DFT results

Task: estimate the HSE06 result for cobalt replacing hafnium in ordered Hf0.5Zr0.5O2 [Pc, No. 7] (N↑ − N↓ equivalent to 4 μB at q = +1 and 5 μB at q = 0, higher-lying local minimum at q = +1) (remark: the same atoms are lower as another defect; may be a broken-symmetry spin state; the host also self-traps holes; such energies were too low in their lab check).
Answer: vertical photoionization energy (hole release from charge +1) 1.62 eV

Task: estimate the r2SCAN-D4//PBE0-D3(BJ) result for the gas-phase reaction Si(nPr)Cl3 + HF → Si(nPr)FCl2 + HCl.
Answer: reaction enthalpy at 298 K -51.0 kJ/mol